Calculated properties

formula  symmetry  case  theory  remark  result
bare Ti(0001)  -  F atom (in C5HF4O2; bonded to C; one of 4 alike) of reacted hexafluoroacetylacetone (enol) (split into C5HF4O2 (on Ti), 2 × F (on Ti) and H (on Ti)), coverage 0.84 per nm²  PBEsol ΔSCF on r²SCAN+rVV10 geometries  not checked against measurements; other products may be lower  core-level F 1s binding-energy shift (relative to F bonded to C in gaseous Hhfac, a mean over 6 such atoms, after adding the adsorbate-free surface's work function) -2.04 eV
4H-SiC with SiO$_2$ films on its polar faces  -  Si atom (bonded to 3 C at 1.86 to 1.88 Å; 2.7 Å from the defect's centre; 0.9 Å into the 4H-SiC from the interface at the Si face (0001) of 4H-SiC) at interstitial H (charge 0; spin moment 1 μB; 1.2 Å into the amorphous SiO2 from the interface at the Si face (0001) of 4H-SiC) in a stack  r²SCAN ΔSCF on HSE06 geometries  atoms' shifts narrowly missed their lab check; one small model of the interface; the mean of any spin-split line; the frozen core made Si's shifts 12% too large in test molecules  Si 2p chemical shift relative to the same atom in the absence of the defect -0.44 eV
zinc-blende GaSb  F-43m  vacancy of Sb, charge -1, atom: Sb with 4 Ga at 2.64 to 2.70 Å, 4.3 Å from the defect  r²SCAN ΔSCF  such values missed their lab check, which had only other elements; metastable, as the same atoms form a lower defect; one k-point can split like atoms by about 0.3 eV  binding-energy shift of the Sb 3d photoemission peak from its position in the defect-free material -0.36 eV; Sb 3d BE shift due to initial-state effects, relative to the perfect lattice -0.30 eV; core-hole screening component of the antimony 3d XPS chemical shift vs. the defect-free crystal -0.06 eV
reaction Mo((CH3)3CN)2(N(CH3)2)2* + H* → Mo((CH3)3CN)2(N(CH3)2)* + HN(CH3)2* on Si-terminated Mo5Si3(110)  -  -  r²SCAN+rVV10//rev-vdW-DF2  this method puts whole depositions too far uphill  ΔE$_{rxn}$ (species adsorbed separately) -0.56 eV
adatom on Rh(111)  -  reaction Rh* + 3 Hacac(g) → Rh(acac)3(g) + 1.5 H2(g) at the added Rh atom (originally bonded to 3 Rh), surface unit cell of 1.55 nm²  r²SCAN+rVV10  not checked against measurements; r2SCAN+rVV10's magnetism here may be an artefact  overall reaction energy per removed atom -1.01 eV
the gas-phase protolysis SiBr2(OCH3)2 + CH3OH → SiBr(OCH3)3 + HBr  -  -  transition-state theory with Eckart tunneling on PBE0-D3(BJ)//ωB97X-D3(BJ)  the same calculation in ωB97M-V missed its lab check on rates  log10 k at 100 °C (high-pressure limit, k in cm³ molecule⁻¹ s⁻¹) -21.7; log10 k at 200 °C (high-pressure limit, k in cm³ molecule⁻¹ s⁻¹) -20.3; log10 k at 300 °C (high-pressure limit, k in cm³ molecule⁻¹ s⁻¹) -19.3; log10 k at 400 °C (high-pressure limit, k in cm³ molecule⁻¹ s⁻¹) -18.6
reaction Ru(CH3C(O)CHC(CH2)O)(acac)* → Ru(acac)* + CH3C(O)CHC(CH2)O* on Al/Ru-terminated RuAl(110)  -  acac: acetylacetonate  harmonic transition-state theory on r²SCAN+rVV10//rev-vdW-DF2  the same calculation in rev-vdW-DF2 missed its lab check on barriers; DFT didn't follow the whole path; the slab's lower magnetic state isn't used  log10(k$_f$/s⁻¹) at 200 °C -0.8; log10(k$_f$/s⁻¹) at 300 °C 1.8; log10(k$_f$/s⁻¹) at 400 °C 3.7; lg(k$_{rev}$/s⁻¹) at 300 °C, site-normalised, unit coverages -1.5
complex of one oxygen vacancy and 2 hydrogen atoms near the interface of amorphous SiO$_2$ with the β-Ga$_2$O$_3$($\bar{2}$01) substrate  -  β-Ga$_2$O$_3$, d = 1.0 Å from interface 1  TASK  one site in one model; a metastable level in HSE06; the passivant doesn't stay bonded at the defect; includes a wider rearrangement of the stack; the same calculation in HSE06 missed its lab check  E(+4/+3) − E$_V$(β-Ga$_2$O$_3$) 2.94 eV
the aqueous cleavage of the Si-Ge bond of SiH(OH)2-GeH3 (a cluster model of SiGe) by NH2O⁻  -  3 further explicit waters, etchant at 1 mol/L, associative path  ωB97M-V/SMD//B3LYP-D4  this method missed its lab check  product complex (PC) electronic energy relative to infinitely separated reactants -167.7 kJ mol⁻¹
m-hafnium oxide  -  tungsten-hydrogen pair (W$_{Hf}$–H$_{i}$), net magnetization 2 μB (q = -1), 1 μB (q = -2), metastable geometry for q = -1  HISS  the host also self-traps holes; such values missed their lab check  full width at half maximum of the emission band at 0 K for hole capture at charge -2 0.52 eV
a-In$_2$O$_3$  -  O atom (bonded to 4 In; 2.85 Å from the defect) at interstitial H (charge -1; as a hydroxyl; nearest metals In at 2.4 Å, In at 2.5 Å, In at 2.7 Å, In at 2.9 Å and In at 2.9 Å)  r2SCAN  not checked against measurements; a learned potential made the glass; it may ionize in a larger cell; metals trap two of the electrons, and in HSE06 such forms are almost never as stable as charge +1; includes a lasting rearrangement of the glass; without the cell's charged background, about 0.2 eV higher per unit of positive charge; with the core hole its sign may differ  ΔE$_B$(O 1s, initial state) with respect to the pristine-film O average 0.38 eV; initial-state O 1s core-level shift (CLS) from the same atom's binding energy in the pristine structure -0.17 eV
ordered Hf$_{0.5}$Zr$_{0.5}$O$_2$  Pc  cobalt substituting for hafnium (Co$_{Hf}$), polar orthorhombic phase, Hf and Zr in alternate (001) planes, charge -3, spin 1, about C1 symmetry, nucleus: Co with 3 O at 2.02 to 2.09 Å, part of the defect and with the most spin  PBEsol on HSE06 geometries  transition-metal guests' couplings missed their lab check; the orbital term is left out, and may be large  isotropic HFC a$_{iso}$ for cobalt-59 -184 MHz; axial part (A$_∥$ − A$_{iso}$)/2 of the ⁵⁹Co hyperfine coupling 25.7 MHz
zinc-blende gallium phosphide  -  magnesium-hydrogen pair (Mg$_{Ga}$–H$_{i}$), q = -1, S = 1/2, approximate Cs symmetry  PBEsol on HSE06 geometries  this charge is never the stable one  N↑ − N↓ summed over all Ga atoms 0.38 electrons; N↑ − N↓ summed over all H atoms 0.18 electrons; N↑ − N↓ summed over all Mg atoms 0.03 electrons; N↑ − N↓ summed over all P atoms 0.41 electrons
InGaZnO$_4$ (amorphous, surface OH: 6.9 nm⁻²)  -  band of the bend of OH bonded to In and Zn (the higher in wavenumber of 2 such; one mode per cell) at the reacting site before the step O-H* + O-SiH2(NHtBu)* → (O)2SiH2* + tBuNH2 (earlier: SiH2(NHtBu)2 binds at O-H and loses NHtBu as tBuNH2), 1.2 nm² supercell  PBEsol  such values missed their lab check in r2SCAN+rVV10; one small patch, and a learned potential made the glass  harmonic normal-mode frequency 896 cm^-1
a shorted capacitor of polar (Pca21) Hf0.5Zr0.5O2 (001) between W(110) electrodes  -  8 cation planes thick, ordered alloy, bcc W strained to fit the film, abrupt single-domain model, polarization counted from cubic fluorite, with Sc in place of all the outermost cations and 1/2 O removed for each outermost cation at its top interface  r²SCAN+rVV10  not checked against measurements; such voltages were far off in lab checks, mostly with the wrong sign  built-in potential V$_{bi}$ (n-type Schottky barrier at the top electrode minus that at the bottom, at D = 0) -0.14 V
CH$_2$CHCH* → C$_2$H$_2$* + CH$_2$* on Al-terminated Ni$_2$Al$_3$(10$\bar{1}$1)  -  -  r²SCAN+rVV10//rev-vdW-DF2  not checked against measurements  ΔE$_{rxn}$ (species adsorbed separately) -0.36 eV
CHCHCHCHCCHCH* → CHCHCCHCHCHC* + H* on the Ni/Si-terminated NiSi(010) surface (lattice parameters b < a < c)  -  -  r²SCAN+rVV10//rev-vdW-DF2  the same calculation in rev-vdW-DF2 missed its lab check  energy barrier for the surface reaction from the adsorbed initial state 1.18 eV
cubic diamond (carbon)  -  substitutional cobalt (Co$_{C}$), spin magnetic moments of 2 and 3 μB in charge states -1 and -2, respectively  r2SCAN  the carrier changes its orbital on the way; such barriers missed their lab check, and real ones can be far lower  classical electron capture barrier at charge -1 from the configuration coordinate diagram 0.00 eV; Marcus-theory energy barrier to electron capture, initial charge -1 0.00 eV
MgZnO2 (Pmc21) with Mo on 6.25% of the Zn sites (1.3×10²¹ cm⁻³)  -  ordered alloy, periodic array of neutral dopants, at the undoped r2SCAN lattice, site symmetry 1, no spin-orbit coupling  LAK on r²SCAN geometries  not checked against measurements; another form is close in energy, and other methods may prefer it; its carriers are neither clearly free nor bound  calculated center energy of the second-lowest majority-spin in-gap band relative to E$_v$ 2.66 eV; calculated bottom of the second-lowest majority-spin impurity band in the gap above the valence band edge 2.43 eV; calculated top of the second-lowest majority-spin impurity band in the gap above the valence band edge 2.70 eV; filling of the second-lowest spin-majority impurity band within the gap 100 %; localisation on Mo of the next-to-lowest majority-spin impurity band in the gap 56 %; contribution of the neighbors of Mo to the second-lowest majority-spin impurity band in the gap 20 %
p(2×2) asymmetric-dimer reconstruction of clean Si(100)  -  N atom (bonded to 2 C and Zr; one of 2 alike) of intact adsorbed Zr(NEtMe)4, θ = 0.42 nm⁻²  r²SCAN ΔSCF on r²SCAN+rVV10 geometries  its lab check passed, but had no case like this; partly dissociated, with a bond stretched by over 18%  N 1s binding energy (referenced to the vacuum level of the adsorbate-free surface, calibrated to one measured line) 402.86 eV
Y$_2$Si$_2$O$_7$ (amorphous)  -  one Ar atom, deepest energy well in a single cell, centered 2.44 Å from the closest atom of the undisturbed matrix, with a closest contact of 2.68 Å between Ar and O  r²SCAN on r²SCAN+rVV10 geometries  not checked against measurements; a learned potential made the glass  binding energy of the dissolved species in the host (free gas as zero, negative if bound) 0.87 eV
Ru-site Zr in amorphous Ru$_{70}$Ta$_{30}$  -  averaged over sites  RPBE on r²SCAN geometries  the same calculation in r2SCAN missed its lab check; a learned potential made the glass; some hops differ from the host atom's; only 2 sites gave a value; sites were chosen for an easy hop of the host's atom  vacancy-hop activation energy relative to Ru self-diffusion (migration barrier difference minus binding energy) -1.28 eV
wurtzite GaN  P63mc  Mn on Ga's site next to S on N's site, charge 0, spin 5/2, about Cs symmetry, nucleus: Ga with 3 N at 1.91 to 1.92 Å and 1 S at 2.23 Å, 3.72 Å from the atom with the most spin, mean of 2 alike  PBEsol on HSE06 geometries  -  ⁶⁹Ga quadrupole coupling constant 32.9 MHz; spin-up minus spin-down electron count in the atom's Voronoi cell 0.011 electrons
an extra Ga atom in amorphous Ru72B28  -  relaxed from the largest voids, mean over sites  r2SCAN  a learned potential made the glass  Bader partial charge of gallium at the transition state of the lowest-activation-energy hop 0.57 e; atoms-in-molecules (AIM) volume of Ga at the saddle of the easiest diffusion jump 11.0 Å^3; magnetic moment of Ga at the easiest hop's saddle 0 μ_B; nearest-neighbour distance of Ga at the saddle point of the lowest-barrier hop 2.28 Å